At the SevenNet-0 (machine-learned potential) level, ScHf₂C₃ (No. 164) shows an energy of formation of -0.83 eV/atom.
At the PBEsol level, CsRb₃H₄ (No. 221) shows a lattice constant a of 6.027 Å.
At the SevenNet-l3i5 (machine-learned potential) level, HfTiTa4Nb2C8 (P-1) shows a bulk modulus of 294 GPa.
According to PBEsol, a neutral Sr vacancy (site 2 of 2) in Sr₃CuFe₂O₆ (No. 123) (48-atom cell, from the pure elements) has a defect formation energy of 5.68 eV.
According to r2SCAN, InGaAlAs₃ (No. 6) has a density of 4.915 g/cm³, a mean distance to the nearest neighbour of 2.477 Å, a lattice constant a of 7.127 Å, a lattice constant b of 4.112 Å, a lattice constant c of 10.06 Å and a β of the conventional cell of 90.01 °.
At the rSCAN level, the (110) surface of Rb2NaCoF6 (Fm-3m) (6.1 Å film) shows an electron affinity of 5.35 eV.
According to PBEsol, a CrFeCoZn(110) slab (No. 216) (8.2 Å film) (remark: doubtful) has a work function of 4.71 eV.
At the PBEsol level, a Re₂AlB₂(110) slab (No. 65) (5.9 Å film) shows a surface energy of 3.14 J/m2.
At the r2SCAN level, a neutral Ru vacancy (10-fold site) in Ru₃Ga₄ (No. 2) (35-atom cell, Ga-rich) (remark: doubtful: it includes the strain energy of another functional's geometry) shows a defect formation energy of 0.60 eV.
At the PBEsol level, a (110) thin film of ZrSnS₄ (about 8 Å thick ({100} on the underlying cubic axes)) shows a lattice constant a of 7.340 Å, a lattice constant b of 7.340 Å, a mean distance to the nearest neighbour of 2.442 Å and a height between the outermost atoms of 5.973 Å.
Experiment gives NiSi (Pnma) a work function of 4.84 eV. At the r2SCAN level, a MnP-type NiSi(001) slab (No. 62) (5.5 Å film) shows a work function of 4.30 eV.
According to PBEsol, a MgHg₂S₂Se(112̄0) slab (No. 156) (4.2 Å film) has a surface energy of 0.22 J/m2.
According to r2SCAN, a (110) thin film of PdNi (about 9 Å thick ({100} on the underlying cubic axes), with Pt for the outermost Pd) has a work function of 5.31 eV.
According to PET-OMat-S (machine-learned potential), a neutral Co vacancy in CoNiSi4 (R-3m) (24-atom cell, from the pure elements) has a defect formation energy of 2.97 eV.
According to vdW-DF-cx, Ag₃W (No. 225) (remark: doubtful) has a density of states within about 0.4 eV of the Fermi level of 0.835 states/eV per atom.
At the PBEsol level, a neutral Si vacancy in willemite-II Si₃N₄ (28-atom cell) shows a net spin moment of the cell of 4 μB and a largest spin moment on one atom of 0.412 μB.